TiTaRe2 (R-3m), (02-21) surface by PBEsol -> specific surface energy 3.60 J/m2
MgIn3SnP5 (P2_1) by r²SCAN+rVV10 -> average volume per atom 25.2 Å^3/atom
RuOs3 (P63/mmc) by r2SCAN -> average volume per atom 13.9 Å^3/atom
Cd3InAsS3 (P3m1) by r²SCAN+rVV10 -> total magnetic moment per atom 0.00 μ_B/atom